antimony selenide iodide (Pnma) was studied in r2SCAN meta-GGA, where its mean electron mass equals 0.32 electron masses. Within r2SCAN meta-GGA, SbOI (P4/nmm) is found to have a mean electron mass of 0.30 electron masses. Within r2SCAN+rVV10, ThHfTe4I4 (C2) is found to have a mean electron mass of 0.46 electron masses. ordered GeTe<sub>0.5</sub>Se<sub>0.5</sub> (R3m) was studied in r2SCAN+rVV10, where its mean electron mass equals 0.21 electron masses.